DFT results

acetic acid adsorbed on hydroxylated α-Al2O3(0001), with 15.3 bridging OH per nm², molecularly adsorbed at 0.73 per nm² by r²SCAN+rVV10 → deformation energy of the surface 0.14 eV, deformation energy of the adsorbate 0.20 eV, interaction energy of the deformed adsorbate and surface -1.37 eV, nonlocal dispersion term of the adsorption energy -0.19 eV
InGaZnO4 (amorphous), O atom (neighbours Zn at 1.98 Å (which has 4 O), In at 2.09 Å (5 O), In at 2.16 Å (5 O), In at 2.16 Å (5 O)), quenched, defect-free, sample ID 1, 1 eV broadening applied, energy calibrant: measured ZnO peak by r²SCAN with half a core hole (remark: such values missed their lab check; a learned potential made the glass) → onset of the O K-edge absorption (where the cross-section reaches 0.25 Mb) 531.77 eV, centroid of the O K-edge absorption (over 528 to 548 eV) 538.85 eV, peak energy of the O K-edge absorption (1st of 5 peaks) 533.4 eV, peak energy of the O K-edge absorption (2nd of 5 peaks) 536.3 eV, peak energy of the O K-edge absorption (3rd of 5 peaks) 539.5 eV, peak energy of the O K-edge absorption (4th of 5 peaks) 541.8 eV
SiO2(101) (α-cristobalite, 4.9 single silanols/nm²), band of the O-H stretch of weakly hydrogen-bonded OH bonded to Si (the lower in wavenumber of 2 such; one mode per cell) at the reacting site after the step O-H* + MoOCl4 → O-MoOCl3* + HCl, 1.6 nm² per periodic cell by PBEsol (remark: the product may have lower forms) → mean length of the stretching bonds 0.985 Å
transition state of the gas-phase oxidative addition Ru(dmbd)(CO)2 + Si2H6 → Ru(SiH3)2(dmbd)(CO)2, singlet path; dmbd: 2,3-dimethylbutadiene by ωB97X-D3(BJ) → Si-Si distance (breaking bond) 2.35 Å, Si-Si Mayer bond order (breaking bond) 0.86, Ru-Si distance (shorter forming bond) 2.79 Å, Ru-Si Mayer bond order (shorter forming bond) 0.25, Ru-Si distance (longer forming bond) 3.02 Å, Ru-Si Mayer bond order (longer forming bond) 0.17
initially bare Cu(100), after adsorbing 1.0 Br per nm², 1.01 nm² cell by r²SCAN+rVV10 → mean Bader charge (added Br bonded to 4 Cu) -0.48 e, mean Br-Cu bond length (added Br bonded to 4 Cu) 2.575 Å
Al at the (10-12)[1-210] symmetric tilt grain boundary in hcp Ru, solute coverage 1.46 atoms/nm² by RPBE (remark: the same calculation in r2SCAN missed its lab check) → segregation energy from its most stable site in bulk Ru (negative if bound) (most stable site) -0.54 eV
polar orthorhombic (Pca21) HfO2, (001) film at +3% biaxial strain, uniform polarization reversal with oxygen crossing the cation planes, through Pbcm by LDA (remark: not checked against measurements) → switching barrier 154.5 meV per formula unit, spontaneous polarization (half the charge switched along c) 70.4 μC/cm²
gaseous 1-methoxy-2-methyl-2-propanol (Hmmp), C atom (bonded to 3 H and O), free molecule by PBEsol ΔSCF on r²SCAN+rVV10 geometries → core-level C 1s binding energy (from the vacuum level, calibrated to one measured line) 292.29 eV, core-level C 1s binding-energy shift (relative to C bonded to 4 H in gaseous CH4) 1.45 eV
Mo(310) (Im-3m, no. 229), vicinal to (110), no surface reconstruction by r²SCAN+rVV10 on rescaled PBEsol geometries (remark: not checked against measurements) → surface energy 3.71 J/m² [observed: Mo (bcc, Im-3m): mean surface energy = 2.2 J/m²]
the reaction SiCl2OH* → SiCl2* + OH* on Si-terminated Mo3Si(110) by optB88-vdW//rev-vdW-DF2 (remark: the same calculation in rev-vdW-DF2 missed its lab check) → activation barrier from the adsorbed reactant 0.67 eV
clean W(110), reaction [C5H14NSi]* + Ta(NMe2)5 → NMe2* + [C5H14NSi]Ta(NMe2)4* (Ta(NMe2)5 = pentakis(dimethylamido)tantalum) at a full inhibitor layer of (dimethylamino)trimethylsilane (bound by SiMe3(NMe2) → SiC5H14N* + ½ H2; 2.0 per nm²), lateral cell area 1.48 nm², under 10 Pa of gas by transition-state theory on r²SCAN+rVV10 (remark: not checked against measurements; from a constrained structure, not a true saddle; with estimated vibrations) → log10 of the prefactor of the reaction from the adsorbed state in s⁻¹ (250 °C) 9.6, log10 of the rate constant of the reaction from the adsorbed state in s⁻¹ (250 °C) -33.1
gas-phase dissociation ZnMe(GeH3)⁺ → ZnMe⁺ + GeH3 by ωB97M-V//ωB97X-D3(BJ) (remark: not checked against measurements) → dissociation energy at 0 K 1.56 eV
the reaction Ti(N(CH3)2)2Cl* → Ti(N(CH3)2)Cl* + N(CH3)2* on Si-terminated C49-TiSi2(021) (axes a < c < b) by harmonic transition-state theory on r²SCAN+rVV10//rev-vdW-DF2 (remark: the same calculation in rev-vdW-DF2 missed its lab check on barriers) → log10 of the forward rate constant in s⁻¹ (200 °C) 12.0, log10 of the forward rate constant in s⁻¹ (300 °C) 12.2, log10 of the forward rate constant in s⁻¹ (400 °C) 12.3, log10 of the backward rate constant in s⁻¹ (300 °C, per site at unit coverages) 7.2
cyclo[CH2CH2CH2CH2CHCH] adsorbed on Al-terminated γ-TiAl(110) by RPBE//rev-vdW-DF2 (remark: the same calculation in rev-vdW-DF2 missed its lab check) → adsorption energy (negative if bound) 0.13 eV, formation energy (against CH4(g) and H2(g)) 6.15 eV
amorphous InGaO_x (In/Ga = 1/5), Ga atom (neighbours O at 1.80, 1.93, 2.11 and 2.23 Å; H at 1.56 Å; nearest metal Ga at 2.89 Å; 1.56 Å from the defect) at interstitial H (charge -1; as H on metal; nearest metals Ga at 1.6 Å, Ga at 2.0 Å, Ga at 2.4 Å, In at 3.1 Å and Ga at 3.2 Å) by LAK ΔSCF on r²SCAN geometries (remark: not checked against measurements; a learned potential made the glass; usually not the lowest form at this charge; without the cell's charged background, about 0.2 eV higher per unit of positive charge) → core-level Ga 2p binding-energy shift (relative to its element's mean in the defect-free film) -0.28 eV
one oxygen atom adsorbed on the bare (0001) face of β-phase Si3N4 by r²SCAN+rVV10 (remark: the surface is metastable, as it has a lower form) → distance to the nearest N atom (at the easiest hop's saddle) 1.31 Å, height above the clean surface's outermost atom (at the easiest hop's saddle) 0.79 Å, Bader charge (at the easiest hop's saddle) -0.47 e, magnitude of its Hirshfeld spin moment (at the easiest hop's saddle) 0.51 μB
aqueous-phase scission of the Si-O linkage by HF in the Si(CH3)(OH)2-OSiH3 cluster representing a low-κ SiCOH dielectric, 3 additional explicit water molecules, 1 M etchant, associative mechanism by ωB97M-V/SMD//B3LYP-D4 (remark: this method missed its lab check) → electronic energy of the product complex relative to the separated reactants -49.4 kJ/mol
AlN(0001) with three NH2 and one NH3 per four surface Al atoms, reaction N-H* + MoCp2H2 → N-MoH(C5H5)2* + H2 (MoCp2H2 = bis(cyclopentadienyl)dihydridomolybdenum), in-plane cell area 1.00 nm² by r²SCAN+rVV10 (remark: this method missed its lab check on barriers; a higher saddle may lie on the way; the polar slab has an unscreened field) → activation barrier (from the adsorbed state) 3.68 eV, transition-state energy (relative to the separated reactants) 2.98 eV
initially clean wurtzite ZnO (10-10) with 3.0 O per nm² replaced by Br at 2 Br per O, 1.34 nm² slab cell by HSE06//r²SCAN+rVV10 (remark: a rebuilt layer, which a real surface needn't reach) → shift of the vacuum level from the unmodified surface (against the potential deep in the slab) 0.72 eV
NbAl3 (I4/mmm, no. 139), titanium dopant on an aluminum site (Ti_Al), D0_22-ordered, aluminum site at Wyckoff 2b by RPBE + defect scattering theory (remark: not checked against measurements; only the initial slope, as a whole at.% may add far less) → residual resistivity in the dilute limit (averaged over directions) 62.5 μΩ cm per at.%
F solute atom in the Σ7 (321)/[-111] symmetric tilt GB in face-centred cubic Ir, solute coverage of one atom per 0.83 nm² by r2SCAN (remark: not checked against measurements) → free-surface segregation energy from a substitutional site in bulk Ir (negative if bound) (solute left where the cleavage finds it) -4.19 eV
non-crystalline In–Ga–Zn oxide with [In]:[Ga]:[Zn] = 3:1:2, Zn atom (bonded to 4 O at 1.88 to 2.22 Å), defect-free quenched configuration #2 by LAK on r²SCAN geometries (remark: such values missed their lab check; a learned potential made the glass; the sign means little, as η is near 1) → quadrupole coupling C_Q of ⁶⁷Zn -30.0 MHz
a 6-atom Ag cluster on Si(100)-(2×1), with one H on each dimer atom, lowest form found, unreacted with the surface by HSE06+D3(BJ)//r²SCAN+rVV10 (remark: the same calculation in r2SCAN+rVV10 missed its lab check; rests on an intact structure that is metastable against reacting with the surface) → binding energy per atom against isolated adatoms (positive if bound) 0.67 eV, binding energy per atom against free atoms (positive if bound) 1.75 eV, energy to split into adsorbed clusters of 4 and 2 atoms 0.86 eV
AlRu (Pm-3m, no. 221), unsupported Ø 0.8 nm nanowire with [110] axial orientation, made, 16 atoms per unit cell, composition Al8Ru8 by RPBE on rescaled r²SCAN geometries (remark: not checked against measurements) → excess energy over the bulk crystal (0 K) 1.031 eV/atom, excess energy per nominal surface area (0 K) 2.43 J/m²
clean Co(0001), reaction Ru(EtCp)2 → Ru(EtCp)* + EtCp* (Ru(EtCp)2 = bis(ethylcyclopentadienyl)ruthenium) at a full inhibitor layer of 3-hexyne (bound by hexyne → C6H9* + ½ H2; 3.4 per nm²), less one molecule per cell,, lateral cell area 1.47 nm², under 10 Pa of gas by transition-state theory on rev-vdW-DF2//r²SCAN+rVV10 (remark: not checked against measurements; from a constrained structure, not a true saddle; the final products' energy is unknown; with estimated vibrations) → log10 of the net rate per site in s⁻¹, ignoring competing reactions (150 °C) -26.8, log10 of the net rate per site in s⁻¹, ignoring competing reactions (250 °C) -21.9, log10 of the net rate per site in s⁻¹, ignoring competing reactions (350 °C) -18.6
amorphous In-Ga-Zn oxide (In:Ga:Zn = 2:2:1), Zn atom (bonded to 3 O at 1.88 to 1.98 Å), defect-free, quenched sample 3 by LAK on r²SCAN geometries (remark: such values missed their lab check; a learned potential made the glass) → quadrupole coupling C_Q of ⁶⁷Zn 47.6 MHz
gaseous As2⁻, doublet, anion of: diarsenic by ωB97X-D3(BJ) → zero-point energy 0.026 eV, harmonic wavenumber 424 cm-1
free-standing SnO2 in the rutile structure (P42/mnm, (001) slab, thickness = 8 cation layers), unpassivated by r²SCAN+rVV10 (remark: not checked against measurements) → mean bond length in cation layer 1 (counted from the surface, mean of both faces) 1.975 Å, mean bond length in cation layer 2 (counted from the surface, mean of both faces) 2.087 Å, mean bond length in cation layer 3 (counted from the surface, mean of both faces) 2.060 Å, mean bond length in cation layer 4 (counted from the surface, mean of both faces) 2.064 Å
Si dangling bond back-bonded to two O atoms and one Si atom near the SiO2/Si0.75Ge0.25(110) interface (Si0.75Ge0.25 strained to Si), 1.4 Å into the amorphous SiO2 from interface 1, total charge 0, reaction: Si-H + HF → Si-F + H2 by HSE06 (remark: one path at one site in one model; the products have a lower arrangement; not checked against measurements) → reverse barrier 2.06 eV, reaction energy (final less initial state) -0.51 eV
gas-phase dissociative ionization e⁻ + AlMe2(CH2Ph) → AlMe2⁺ + CH2Ph + 2 e⁻ by ωB97M-V//ωB97X-D3(BJ) (remark: not checked against measurements) → thermochemical threshold energy at 0 K 9.14 eV
sinoite (Si2N2O), oxygen vacancy (V_O), charge +1, spin 1/2, about Cs symmetry, nucleus: N with 3 Si at 1.69 to 1.75 Å, 1.69 Å from the atom with the most spin, mean of 2 alike, the higher in isotropic coupling's size of 2 such by HSE06 (remark: this charge is never the stable one) → net p spin on the atom (in its PAW sphere) 0.035 electrons
gas-phase reaction SbHCl2 → SbCl2 + H by PBE0-D3(BJ) → Sb-H distance to the leaving ligand in the reactant 1.717 Å, total Wiberg-Mayer bond order to the leaving ligand 0.94, relaxed force constant of the bond that breaks 220 N/m, Bader charge on the leaving ligand in the reactant -0.32 e, electronic dissociation energy to unrelaxed fragments 262 kJ/mol